{"compound": "amorphous-phase InGaZnO4", "system": "Zn atom (bonded to 4 O; 2.67 Å from the defect) at interstitial H (charge -1; as a hydroxyl; nearest metals Zn at 2.6 Å, Zn at 2.7 Å, In at 2.7 Å, In at 2.9 Å and Zn at 3.4 Å)", "method": "LAK on r2SCAN geometries", "remark": "such values missed their lab check; a learned potential made the glass; it may ionize in a larger cell; metals trap two of the electrons, and in HSE06 such forms are almost never as stable as charge +1", "quadrupole coupling C_Q of ⁶⁷Zn [MHz]": -18.6}